Simulation summary

formula & symmetry & case & functional & result \\
\hline
IrNiGeSi & Pmn2$_1$, #31 & +4.5% shear deformation between [010] and [001] & GGA-PBEsol & nearest-neighbor distance averaged over all atoms 2.378 Å; distance from germanium to the closest atom in its first coordination shell 2.370 Å; d$_{max}$ from Ge to its first coordination shell 2.829 Å \\
Pt$_2$Pd$_2$GeSi$_3$ & Pm, #6 & +3% shear deformation between [100] and [010] & r²SCAN & nearest-neighbor distance averaged over all atoms 2.436 Å; distance from palladium to the closest atom in its first coordination shell 2.431 Å; d$_{max}$ from Pd to its first coordination shell 2.998 Å \\